First-principles data

Formula  Symmetry  Theory  ∂E_g/∂p [meV/GPa]  Calculated bandgap volume deformation potential α_V [eV]  Calculated a_V (lowest direct gap) [eV]  Bulk modulus under hydrostatic loading [GPa]
RuS₃O₉  Cc  r2SCAN  59.9  -1.76  -1.66  29.3